DFT results

DFT-HSE06 gives V3MoSe2Te6 (space group P3m1, No. 156) (in the W3MoSe2Te6 lattice) a density of states N(E) averaged over approximately E_F ± 0.4 eV of 0.226 states/eV per atom, a spin polarisation of the electronic states near the Fermi level of -6.04 % and a maximum atom-resolved spin moment of 1.454 μB.